1. cubic Ga3AlP4 (P-43m, no. 215), interstitial Zn atom (Zn_i), alloy with an ordered atomic arrangement: r2SCAN meta-GGA (remark: the guest may have taken a host atom's site) zinc Bader net charge at a total defect charge of 0 0.61 e